DFT results

Crystal & Space group & System & Theory & Result \\
\hline
La4CoSb2 & Cmmm & - & HISS+SOC & density of states within about 0.4 eV of the Fermi level 0.510 states/eV per atom \\
wolframite-type magnesium molybdate & - & Pd atom occupying a Mg lattice site ($\mathrm{Pd_{Mg}}$), 1 out of 4 & HSE & substitution energy 5.85 eV \\